Simulation summary

Task: estimate the PBEsol result for BaPbWO6 (P312) (remark: without LO-TO splitting).
Answer: highest optical phonon frequency at Γ 749 cm⁻¹